Calculated properties

At the r2SCAN meta-GGA level, the Hᵢ defect in Fe₅CoGa₂ in P4/mmm shows an interstitial hydrogen binding energy of -0.03 eV, a ΔV on adding one H atom of 2.4 Å3, a M_tot(host cell + one H atom) − M_tot(host cell) of 0.34 Bohr magnetons and a total moment difference M_tot(host) − M_tot(host + one H atom) of -0.34 Bohr magnetons.
According to r2SCAN meta-GGA, interstitial H in Sn5Te6 in R-3m has an interstitial hydrogen binding energy of -0.61 eV, a ΔV on adding one H atom of 13.0 Å3 and a M_tot(host cell + one H atom) − M_tot(host cell) of 0.00 Bohr magnetons.
At the r2SCAN meta-GGA level, the Hᵢ defect in Na₁₁Zr₂₄N₃₆ in P3̄1m shows an interstitial hydrogen binding energy of 1.83 eV, a ΔV on adding one H atom of -0.7 Å3 and a M_tot(host cell + one H atom) − M_tot(host cell) of 0.00 Bohr magnetons.
According to r2SCAN meta-GGA, interstitial H in Ca3Al2Ge3O12 in Ia-3d has an interstitial hydrogen binding energy of -2.55 eV, a ΔV on adding one H atom of 6.0 Å3 and a M_tot(host cell + one H atom) − M_tot(host cell) of 1 Bohr magnetons.
According to r2SCAN meta-GGA, the Hᵢ defect in Ti₄NbN₅ in P6₃/mmc (remark: in a cell of 60 atoms) has an interstitial hydrogen binding energy of -1.32 eV and a ΔV on adding one H atom of 2.9 Å3.
At the r2SCAN meta-GGA level, the Hᵢ defect in Fe₆CuAlC in F4̄3m shows an interstitial hydrogen binding energy of -0.15 eV, a ΔV on adding one H atom of 2.1 Å3, a M_tot(host cell + one H atom) − M_tot(host cell) of -0.53 Bohr magnetons and a total moment difference M_tot(host) − M_tot(host + one H atom) of 0.53 Bohr magnetons.
At the r²SCAN+U level, the Hᵢ defect in Ni₃MnO₄ in Pm3̄m shows an interstitial hydrogen binding energy of -2.02 eV, a ΔV on adding one H atom of 5.1 Å3 and a M_tot(host cell + one H atom) − M_tot(host cell) of 1 Bohr magnetons.
According to r²SCAN+rVV10, the Hᵢ defect in Nb₁₂Sb₇Te₂₁ in R3m has an interstitial hydrogen binding energy of -0.99 eV, a ΔV on adding one H atom of 4.3 Å3 and a M_tot(host cell + one H atom) − M_tot(host cell) of 0.00 Bohr magnetons.
At the DFT-LDA level, the Hᵢ defect in pyrite-type nickel diarsenide in Pa3̄ shows an interstitial hydrogen binding energy of -0.45 eV, a ΔV on adding one H atom of 3.2 Å3 and a M_tot(host cell + one H atom) − M_tot(host cell) of 0.00 Bohr magnetons.
According to r2SCAN meta-GGA, interstitial H in Ca6Nb10C15 in Im-3m has an interstitial hydrogen binding energy of 1.59 eV, a ΔV on adding one H atom of 0.3 Å3 and a M_tot(host cell + one H atom) − M_tot(host cell) of -0.77 Bohr magnetons.
According to r2SCAN meta-GGA, the Hᵢ defect in TiW₂B₄ in Immm (remark: in a cell of 28 atoms) has an interstitial hydrogen binding energy of -1.78 eV and a ΔV on adding one H atom of 2.7 Å3.
At the r2SCAN meta-GGA level, the Hᵢ defect in barium disilicate in P3₁21 shows an interstitial hydrogen binding energy of -2.44 eV, a ΔV on adding one H atom of 2.1 Å3 and a M_tot(host cell + one H atom) − M_tot(host cell) of 1 Bohr magnetons.
At the r2SCAN meta-GGA level, the Hᵢ defect in TaW₃₀N₄₈ in P3̄1m shows an interstitial hydrogen binding energy of 2.23 eV, a ΔV on adding one H atom of 0.2 Å3 and a M_tot(host cell + one H atom) − M_tot(host cell) of -1.89 Bohr magnetons.
At the r2SCAN meta-GGA level, the Hᵢ defect in CrZr₂VN₄ in R3̄m shows an interstitial hydrogen binding energy of -2.12 eV, a ΔV on adding one H atom of 3.0 Å3 and a M_tot(host cell + one H atom) − M_tot(host cell) of 0.67 Bohr magnetons.
At the r2SCAN meta-GGA level, the Hᵢ defect in TiVMoN₃ in P2₁/m shows an interstitial hydrogen binding energy of -1.33 eV, a ΔV on adding one H atom of 2.6 Å3 and a M_tot(host cell + one H atom) − M_tot(host cell) of 0.00 Bohr magnetons.
According to r2SCAN meta-GGA, the Hᵢ defect in ZnAlBO₄ in Pnma has an interstitial hydrogen binding energy of -3.08 eV, a ΔV on adding one H atom of 5.0 Å3 and a M_tot(host cell + one H atom) − M_tot(host cell) of 1 Bohr magnetons.